First-principles data

Calculations on a surface Ru atom (bonded to 2 H and 9 Ru, and to C of the adsorbate; 0.2 Å above the adsorbate-free surface's top heavy atom) beside reacted CF2 (turned into CHF2 (with H from the slab, on Ru)) on Ru(0001) slab with H adatoms in threefold fcc sites at full monolayer coverage (0.99 nm⁻² coverage) with r²SCAN+rVV10 (remark: other products may be lower) yield a d(Ru–H) of 1.82 Å, a smallest bonded Ru–Ru distance of 2.63 Å, a length of the longest ruthenium–ruthenium bond of 2.80 Å and a Ru–C(ads) bond length of 2.13 Å.